Relaxed structures from a DFT study of C on O's site in HfZrO4 (Pc)

They can include metastable forms and reference structures, such as a clean host or a free molecule. Learned potentials proposed many of the starting structures, and made any amorphous part.

A periodic cell (CHf24O95Zr24, charge -2), relaxed in HSE06:
144
Lattice="-5.2731 -10.1022 5.0861 -5.25 5.0511 -10.1482 5.2808 -5.0511 -10.1641" pbc="T T T"
Zr -0.131 -1.183 -17.769
O -1.396 -4.85 -16.479
O -1.388 0.185 -16.49
O -0.689 -2.181 -15.953
Hf -2.422 -6.241 -15.219
Hf 0.206 -3.864 -15.231
Hf -2.426 -1.174 -15.219
O -3.808 -5.231 -13.954
O -1.172 -4.858 -13.961
O -3.78 -0.172 -13.954
O -1.161 0.178 -13.961
O -4.552 -7.932 -13.424
O -1.939 -7.197 -13.387
O -4.52 -2.87 -13.427
O 0.726 -2.854 -13.424
O -1.899 -2.177 -13.42
Zr -2.778 -8.923 -12.698
Zr -5.399 -6.242 -12.685
Zr -0.138 -6.221 -12.687
Zr -2.767 -3.868 -12.695
Zr 2.499 -3.858 -12.689
Zr -0.13 -1.176 -12.681
Zr -2.767 1.188 -12.677
O -4.025 -10.278 -11.413
O -1.389 -9.9 -11.413
O -4.029 -5.233 -11.429
O 1.229 -5.219 -11.418
O 3.856 -4.878 -11.42
O -1.406 -4.845 -11.402
O -4.031 -0.187 -11.407
O -1.404 0.178 -11.412
O -3.343 -7.903 -10.871
O -5.968 -7.248 -10.871
O -0.708 -7.231 -10.874
O -3.342 -2.852 -10.893
O 1.923 -2.858 -10.873
O -5.98 -2.206 -10.869
O -0.701 -2.192 -10.878
O -3.356 2.192 -10.881
Hf -2.439 -6.227 -10.159
Hf 2.812 -6.241 -10.154
Hf -5.075 -3.88 -10.16
Hf -2.413 -11.273 -10.15
Hf -5.063 -8.924 -10.141
Hf 0.191 -8.912 -10.128
Hf 0.184 -3.874 -10.144
Hf -2.444 -1.176 -10.146
Hf -5.085 1.16 -10.142
O -3.806 -10.271 -8.875
O -1.18 -9.922 -8.869
O -3.822 -5.226 -8.921
O 1.442 -5.232 -8.887
O -6.453 -4.873 -8.887
O -1.19 -4.879 -8.883
O 4.066 -4.872 -8.889
O -3.805 -0.167 -8.882
O -6.444 0.163 -8.858
O -1.187 0.166 -8.887
O -7.187 -7.242 -8.354
O -1.925 -7.235 -8.354
O -4.552 -2.86 -8.383
O -1.909 -2.188 -8.363
O -1.927 -12.269 -8.319
O -4.551 -7.92 -8.341
O 0.715 -7.919 -8.322
O 3.346 -7.233 -8.345
O 0.711 -2.877 -8.34
O -7.191 -2.19 -8.32
O -4.558 2.181 -8.34
Zr -0.142 -11.287 -7.602
Zr -2.781 -8.907 -7.585
Zr 2.49 -8.919 -7.594
Zr -5.416 -6.231 -7.611
Zr -0.16 -6.241 -7.59
Zr -8.045 -3.876 -7.588
Zr -2.788 -3.871 -7.62
Zr 2.482 -3.873 -7.613
Zr -5.411 -1.215 -7.561
Zr -0.149 -1.183 -7.607
Zr -2.771 1.198 -7.61
O -4.033 -5.219 -6.421
O -4.044 -10.281 -6.322
O 1.22 -10.286 -6.321
O -1.412 -9.931 -6.331
O -9.318 -5.238 -6.325
O 1.231 -5.24 -6.335
O -6.681 -4.902 -6.345
O -1.402 -4.841 -6.333
O -4.05 -0.153 -6.336
O -1.415 0.176 -6.336
O -3.375 -2.807 -5.881
O -0.717 -12.308 -5.799
O -3.354 -7.914 -5.785
O 1.939 -7.914 -5.786
O -5.995 -7.262 -5.815
O -0.685 -7.267 -5.836
O -8.62 -2.869 -5.775
O 1.924 -2.864 -5.807
O -6.001 -2.173 -5.789
O -0.708 -2.193 -5.805
O -3.346 2.215 -5.806
Hf 0.172 -13.992 -5.078
Hf -2.449 -11.283 -5.066
Hf 0.178 -8.92 -5.068
Hf -7.725 -6.227 -5.062
Hf 0.179 -3.881 -5.071
Hf -2.457 -1.196 -5.063
Hf -5.077 -8.907 -5.04
Hf -2.487 -6.185 -5.031
Hf -5.034 -3.947 -5.016
O -3.82 -10.31 -3.8
O -1.182 -9.952 -3.813
O -9.135 -5.253 -3.796
C -3.879 -5.254 -3.772
O -1.128 -4.912 -3.801
O -6.576 -4.804 -3.811
O -3.809 -0.136 -3.811
O -1.188 0.19 -3.8
O -1.927 -12.296 -3.264
O -1.872 -7.304 -3.279
O -7.184 -7.237 -3.292
O 0.716 -2.87 -3.274
O -4.543 -2.752 -3.307
O -1.904 -2.192 -3.308
O -4.585 -8.007 -3.198
Zr -5.375 -6.172 -2.568
Zr -2.798 -8.916 -2.526
Zr -0.154 -6.251 -2.523
Zr -2.836 -3.926 -2.543
Zr -0.176 -1.204 -2.541
O -1.412 -9.934 -1.265
O -4.048 -10.302 -1.244
O -4.051 -5.239 -1.15
O -1.406 -4.891 -1.245
O -3.34 -7.922 -0.698
O -3.388 -2.839 -0.683
O -0.731 -2.201 -0.719
O -5.989 -7.248 -0.646
Hf -2.463 -11.28 0.003
Hf -5.09 -8.918 0.014
Hf -2.461 -6.223 0.024
O -3.83 -10.287 1.282
O -3.826 -5.231 1.324
O -4.569 -7.928 1.834
